According to r2SCAN+rVV10, amorphous Nb40Hf30La20Ti10 oxide (remark: a learned potential made the glass; this method failed its lab check; its conductivities tend to be low) has a thermal conductivity (Allen-Feldman, 300 K) of 0.765 W/(m·K) and a thermal diffusivity coefficient at 300 K of 0.330 mm²/s.

According to r2SCAN+rVV10, glassy Ta$_{0.64}$Mg$_{0.36}$O$_{1.96}$ (remark: a learned potential made the glass; this method failed its lab check; its conductivities tend to be low) has a thermal conductivity (Allen-Feldman, 300 K) of 0.776 W/(m·K) and a thermal diffusivity coefficient at 300 K of 0.325 mm²/s.

According to r2SCAN+rVV10, glassy SiNH (atomic ratio Si:N:H = 43:31:26, density 2.495 g/cm³) (remark: a learned potential made the glass; this method failed its lab check; its conductivities tend to be low) has a thermal conductivity (Allen-Feldman, 300 K) of 0.873 W/(m·K) and a thermal diffusivity coefficient at 300 K of 0.441 mm²/s.

At the r2SCAN+rVV10 level, glassy Se$_{0.72}$As$_{0.15}$Ge$_{0.13}$ (remark: a learned potential made the glass; this method failed its lab check; its conductivities tend to be low) shows a thermal conductivity (Allen-Feldman, 300 K) of 0.135 W/(m·K) and a thermal diffusivity coefficient at 300 K of 0.105 mm²/s.

According to r2SCAN+rVV10, amorphous Ta69Ga26Bi5 oxide (remark: a learned potential made the glass; this method failed its lab check; its conductivities tend to be low) has a thermal conductivity (Allen-Feldman, 300 K) of 0.655 W/(m·K) and a thermal diffusivity coefficient at 300 K of 0.293 mm²/s.

At the r2SCAN+rVV10 level, glassy Hf$_{0.7}$Ta$_{0.16}$Si$_{0.14}$O$_{2.08}$ (remark: a learned potential made the glass; this method failed its lab check; its conductivities tend to be low) shows a thermal conductivity (Allen-Feldman, 300 K) of 0.754 W/(m·K) and a thermal diffusivity coefficient at 300 K of 0.312 mm²/s.

At the r2SCAN+rVV10 level, glassy In$_{0.5}$Ga$_{0.31}$W$_{0.19}$O$_{1.78}$ (remark: a learned potential made the glass; this method failed its lab check; its conductivities tend to be low) shows a thermal conductivity (Allen-Feldman, 300 K) of 0.667 W/(m·K) and a thermal diffusivity coefficient at 300 K of 0.282 mm²/s.

According to r2SCAN+rVV10, glassy hafnium strontium scandium oxynitride (Hf$_{0.64}$Sr$_{0.22}$Sc$_{0.14}$O$_{1.286}$N$_{0.282}$) (remark: a learned potential made the glass; this method failed its lab check; its conductivities tend to be low) has a thermal conductivity (Allen-Feldman, 300 K) of 0.720 W/(m·K) and a thermal diffusivity coefficient at 300 K of 0.315 mm²/s.

At the r2SCAN+rVV10 level, amorphous Si73C27 at 2.223 g/cm³ (remark: a learned potential made the glass; this method failed its lab check; its conductivities tend to be low) shows a thermal conductivity (Allen-Feldman, 300 K) of 0.697 W/(m·K) and a thermal diffusivity coefficient at 300 K of 0.415 mm²/s.

According to r2SCAN+rVV10, glassy Zn$_{0.42}$Ga$_{0.29}$Ge$_{0.29}$O$_{1.43}$ (remark: a learned potential made the glass; this method failed its lab check; its conductivities tend to be low) has a thermal conductivity (Allen-Feldman, 300 K) of 0.776 W/(m·K) and a thermal diffusivity coefficient at 300 K of 0.306 mm²/s.

At the r2SCAN+rVV10 level, glassy La$_{0.39}$Hf$_{0.33}$Zr$_{0.28}$O$_{1.81}$ (remark: a learned potential made the glass; this method failed its lab check; its conductivities tend to be low) shows a thermal conductivity (Allen-Feldman, 300 K) of 0.790 W/(m·K) and a thermal diffusivity coefficient at 300 K of 0.336 mm²/s.

At the r2SCAN+rVV10 level, amorphous Zr67Ta33 oxide (remark: a learned potential made the glass; this method failed its lab check; its conductivities tend to be low) shows a thermal conductivity (Allen-Feldman, 300 K) of 0.916 W/(m·K) and a thermal diffusivity coefficient at 300 K of 0.373 mm²/s.